crystal  symmetry  system  method  remark  result
Co2FePd5  I4/mmm, no. 139  -  DFT-HSE06  without LO-TO splitting  highest zone-center phonon 221 cm⁻¹
orthorhombic strontium difluoride  -  -  DFT-HSE06  -  computed band gap 9.4 eV
CsAgPbF6  P312, no. 149  on the lattice of CsNaPbF6  DFT-PBEsol  without LO-TO splitting  highest zone-center phonon 468 cm⁻¹
Al3PAs2  Pmm2, no. 25  -  DFT-PBEsol  without LO-TO splitting  highest zone-center phonon 427 cm⁻¹